compound & symmetry & system & method & remark & principal ¹¹⁵In hyperfine value (smallest in size) [MHz] & principal ¹¹⁵In hyperfine value (middle in size) [MHz] & principal ¹¹⁵In hyperfine value (largest in size) [MHz] \\
\hline
bixbyite In$_2$O$_3$ & Ia$\bar{3}$ & defect pair of a magnesium atom occupying an indium lattice site and an indium-site vacancy, charge 0, spin 1, on the In site with 6 O at a mean 2.18 Å and the In site with 6 O at a mean 2.19 Å, about C1 symmetry, nucleus: In with 5 O at 2.09 to 2.16 Å, 3.71 Å from the atom with the most spin & HSE06 & the isotropic part lacks core polarization & -7.97 & -10.0 & -10.3 \\
InGaZnO4 & P2/m & interstitial O, Ga and Zn ordered in rows, charge +1, spin 1/2, about Cs symmetry, nucleus: In with 6 O at 2.09 to 2.27 Å, 2.99 Å from the atom with the most spin, mean of 2 alike & HSE06 & the state is in doubt; the isotropic part lacks core polarization & -52.0 & -69.9 & -72.1 \\